DFT results

Within hybrid DFT (HSE06), GaAl4Sb5 in I-4m2 is found to have a bulk elastic modulus of 56 GPa.
tetragonal Hf1 N2 O1 Ti1 in I4mm, no. 107 was studied in DFT (r2SCAN), where its bulk elastic modulus equals 173 GPa.
Within hybrid DFT (HSE06), hexagonal Pt1 Rh1 Ru6 in P-6m2, no. 187 is found to have a bulk elastic modulus of 350 GPa.
TlHF2 in P63/mmc was studied in hybrid DFT (HSE06), where its bulk elastic modulus equals 20 GPa.
Within DFT-PBEsol, rhombohedral Mg1 S2 Sc1 in R-3m, no. 166 is found to have a bulk elastic modulus of 91 GPa.
Ba2Cu2Te2Se in C2/m was studied in PET-OMat-S (machine-learned potential), where its bulk elastic modulus equals 32 GPa.
Within DFT (r2SCAN), Mn2In in Cmcm (remark: not the ground state; doubtful: it relaxed to a cell whose proportions differ from the given one's by over 8%) is found to have a bulk elastic modulus of 70 GPa.
triclinic C6H12N2S4 in P-1, no. 2 was studied in PBEsol+D3(BJ), where its bulk elastic modulus equals 19 GPa.
VSi in P213 was studied in DFT-PBEsol, where its bulk elastic modulus equals 192 GPa.
Within DFT (r2SCAN), tetragonal B1 Ni2 Rh4 Ti2 in I4/mmm, no. 139 is found to have a bulk elastic modulus of 237 GPa.
Within PET-OMat-S (machine-learned potential), monoclinic Ag2 Au1 Te2 in C2/m, no. 12 is found to have a bulk elastic modulus of 32 GPa.
hexagonal Ba1 Bi1 Li1 in P6_3/mmc, no. 194 was studied in DFT (r2SCAN), where its bulk elastic modulus equals 29 GPa.